Simulation summary

compound & space group & case & functional & remark & result \\
\hline
potassium indium phosphide K$_{3}$InP$_{2}$ & No. 72 & - & r²SCAN+rVV10 & - & −ΔE$_{rxn}$ for O$_{2}$ uptake 8.68 eV per molecule; gravimetric O$_{2}$ uptake in the first step 10.9 % \\
InSbS3 & Pnma & - & r²SCAN+rVV10 & - & −ΔE$_{rxn}$ for O$_{2}$ uptake 4.00 eV per molecule; gravimetric O$_{2}$ uptake in the first step 28.8 % \\
AuInS2 & R-3m & - & r²SCAN+rVV10 & - & −ΔE$_{rxn}$ for O$_{2}$ uptake 4.04 eV per molecule; gravimetric O$_{2}$ uptake in the first step 2.1 % \\
Rb$_{2}$AsTe$_{3}$ & No. 2 & - & r²SCAN+rVV10 & the crystal is unstable & −ΔE$_{rxn}$ for O$_{2}$ uptake 5.14 eV per molecule \\
SbAsS$_{3}$ & No. 14 & - & r²SCAN+rVV10 & the crystal is unstable & −ΔE$_{rxn}$ for O$_{2}$ uptake 4.02 eV per molecule \\
rubidium gallium sulfide RbGaS$_{3}$ & No. 14 & - & DFT (r2SCAN) & the crystal is unstable & −ΔE$_{rxn}$ for O$_{2}$ uptake 4.57 eV per molecule \\
cesium lanthanum cadmium telluride CsLaCdTe$_{3}$ & No. 63 & - & DFT (r2SCAN) & - & −ΔE$_{rxn}$ for O$_{2}$ uptake 6.85 eV per molecule; gravimetric O$_{2}$ uptake in the first step 1.4 % \\
IrAsP & No. 14 & - & DFT (r2SCAN) & - & −ΔE$_{rxn}$ for O$_{2}$ uptake 4.90 eV per molecule; gravimetric O$_{2}$ uptake in the first step 10.1 % \\
ScAgP$_{2}$Se$_{6}$ & No. 163 & - & r²SCAN+rVV10 & - & −ΔE$_{rxn}$ for O$_{2}$ uptake 6.82 eV per molecule; gravimetric O$_{2}$ uptake in the first step 9.3 % \\
dicopper tin trisulfide & No. 9 & - & DFT (r2SCAN) & the crystal is unstable & −ΔE$_{rxn}$ for O$_{2}$ uptake 5.81 eV per molecule \\
zinc phosphorus trisulfide & No. 12 & - & r²SCAN+D4 & - & −ΔE$_{rxn}$ for O$_{2}$ uptake 6.19 eV per molecule; gravimetric O$_{2}$ uptake in the first step 2.5 % \\
TmHf$_{4}$Ni$_{5}$ intermetallic & No. 38 & species: O2 & DFT (r2SCAN) & - & −ΔE$_{rxn}$ for O$_{2}$ uptake 12.77 eV per molecule; gravimetric O$_{2}$ uptake in the first step 2.0 % \\
rubidium mercury telluride Rb$_{2}$HgTe$_{2}$ & No. 72 & - & r²SCAN+rVV10 & - & −ΔE$_{rxn}$ for O$_{2}$ uptake 3.90 eV per molecule; gravimetric O$_{2}$ uptake in the first step 5.1 % \\
Ga$_{4}$HgP$_{4}$Se & No. 160 & - & DFT (r2SCAN) & the crystal is unstable & −ΔE$_{rxn}$ for O$_{2}$ uptake 6.45 eV per molecule \\
lithium platinum sulfide Li$_{2}$PtS$_{3}$ & No. 12 & - & DFT (r2SCAN) & the crystal is unstable & −ΔE$_{rxn}$ for O$_{2}$ uptake 5.03 eV per molecule \\
potassium copper telluride KCuTe & No. 194 & - & r²SCAN+rVV10 & - & −ΔE$_{rxn}$ for O$_{2}$ uptake 4.21 eV per molecule; gravimetric O$_{2}$ uptake in the first step 6.9 % \\
IrAsTe & No. 198 & species: O2, start: crystal & DFT (r2SCAN) & - & −ΔE$_{rxn}$ for O$_{2}$ uptake 2.90 eV per molecule; gravimetric O$_{2}$ uptake in the first step 6.1 % \\
copper gold sulfide CuAu$_{3}$S$_{2}$ & No. 15 & - & DFT (r2SCAN) & the crystal is unstable & −ΔE$_{rxn}$ for O$_{2}$ uptake 3.45 eV per molecule \\
cadmium germanium nitride & No. 122 & - & DFT (r2SCAN) & the crystal is unstable & −ΔE$_{rxn}$ for O$_{2}$ uptake 5.30 eV per molecule \\
AgSbP$_{2}$Se$_{6}$ & No. 163 & - & r²SCAN+rVV10 & - & −ΔE$_{rxn}$ for O$_{2}$ uptake 5.73 eV per molecule; gravimetric O$_{2}$ uptake in the first step 10.2 % \\
Hg$_{2}$P$_{2}$Se$_{6}$ & No. 163 & - & r²SCAN+rVV10 & the crystal is unstable & −ΔE$_{rxn}$ for O$_{2}$ uptake 5.77 eV per molecule \\
dysprosium aluminum silicide Dy$_{2}$Al$_{3}$Si$_{2}$ & No. 12 & - & DFT (r2SCAN) & - & −ΔE$_{rxn}$ for O$_{2}$ uptake 11.03 eV per molecule; gravimetric O$_{2}$ uptake in the first step 5.2 % \\
SeS & C2 & - & r²SCAN+rVV10 & the crystal is unstable & −ΔE$_{rxn}$ for O$_{2}$ uptake 3.26 eV per molecule \\
HgTeS$_{3}$ & No. 62 & - & r²SCAN+rVV10 & the crystal is unstable & −ΔE$_{rxn}$ for O$_{2}$ uptake 3.85 eV per molecule \\